Simulation summary

r²SCAN+rVV10 gives Mg<sub>2</sub>ScS<sub>3</sub> (No. 194) a polarization-dependent reflectance difference (1550 nm) of 24 points.
r²SCAN+rVV10 gives LuMg2S3 (P-3m1) a polarization-dependent reflectance difference (1550 nm) of 81 points.
r²SCAN+rVV10 gives RbB<sub>4</sub>N<sub>4</sub> (No. 164) a polarization-dependent reflectance difference (1550 nm) of 46 points.